Computed values

crystal, case, method, remark, result
a free-standing (111) film of 5 cation layers cut from monoclinic (P21/c) ZrO2, with 3 HCl taken up on each face per 49 Å² cell, PBEsol on r2SCAN+rVV10 geometries, not checked against measurements; sensitive to the arrangement of H, size of the vacuum-level shift from one face to the other 0.00 eV
"slab model of the monoclinic HfO₂ (1̄11) surface (P21/c, free-standing, 3 cation layers)", "double-sided H₂O adsorption, 4 per side per 44 Å² cell", PBEsol on r2SCAN+rVV10 geometries, not checked against measurements; some molecules are loosely bound and turn easily; sensitive to the arrangement of H, size of the vacuum-level shift from one face to the other 0.03 eV
"slab model of the monoclinic Hf₀.₅Zr₀.₅O₂ (110) surface (P21/c, free-standing, 8 cation layers)", "hafnium planes alternating with zirconium planes, each surface carrying 3 NH in place of 3 O per 38 Å² cell", HSE06 on r2SCAN+rVV10 geometries, not checked against measurements; sensitive to the arrangement of H, "size of the vacuum-level shift from one face to the other 0.00 eV; ionisation energy change ΔIE from the bare film (bulk band-edge reference, two-face average) -0.79 eV"